Computed values

Calculations on Be substituting for Mg (BeMg) in wurtzite MgTe (6.25% Be doping) with r²SCAN yield a calculated largest spacing between adjacent energy levels near the Fermi level of 3.134 eV and a calculated HOMO-LUMO energy gap ΔEHL of 3.134 eV. Experimentally, undoped MgTe (β, wurtzite, P63mc) has a band gap of 3.49 eV (direct).